{"compound": "Cu3WO5", "space_group": "Aem2", "method": "r2SCAN+U", "calculated band gap [eV]": 0.20}